Q: What does DFT-r2SCAN give for Mg<sub>2</sub>GaSn<sub>2</sub> (space group Cmc2<sub>1</sub>)?
A: The electrons per atom (filled shells, Sn 5p) is 3.1 and the band centre from the Fermi level (filled shells, Sn 5p) is -2.98 eV.

Task: estimate the DFT-HSE06 result for KAmSe<sub>2</sub> (space group R-3m).
Answer: theoretical band gap 1.0 eV

Q: What does r2SCAN+rVV10 give for Ca<sub>12</sub>P<sub>5</sub>N<sub>2</sub> (space group C2/m)?
A: The mean Bader charge (Ca) is 1.31 e, the mean Bader charge (P) is -2.32 e and the mean Bader charge (N) is -2.09 e.

Q: What does r2SCAN+rVV10 give for BaAgTeSe3 (space group P21/m)?
A: The field gradient Vzz (Ag) is 4.52 ×10²¹ V/m², the field gradient's asymmetry (Ag) is 0.47, the field gradient Vzz (Ba) is 7.18 ×10²¹ V/m², the field gradient's asymmetry (Ba) is 0.41, the quadrupole coupling size (Ba) is 41.0 MHz and the highest NQR line (Ba) is 21.1 MHz.

Q: What does r2SCAN+rVV10 give for Ba<sub>3</sub>EuBr<sub>8</sub> (space group I4/mmm)?
A: The magnetisation is 0.19 T.

Q: What does r2SCAN+U give for Sr<sub>2</sub>Cu<sub>2</sub>CoAlO<sub>7</sub> (space group Ima2)?
A: The quadrupole coupling size (Cu) is 48.7 MHz, the highest NQR line (Cu) is 24.3 MHz, the field gradient Vzz (Co) is -7.62 ×10²¹ V/m², the field gradient's asymmetry (Co) is 0.70, the quadrupole coupling size (Co) is 77.4 MHz and the highest NQR line (Co) is 15.7 MHz.

Task: estimate the DFT-r2SCAN result for Ta<sub>2</sub>Rh<sub>2</sub>Au (space group P4/mbm).
Answer: volume 16 Å³ per atom

Q: What does DFT-r2SCAN give for CaNi<sub>2</sub>Al<sub>8</sub> (space group Pbam)?
A: The nearest neighbours (Ni–Al) is 2.33 Å and the nearest neighbours (Ca–Al) is 3.12 Å.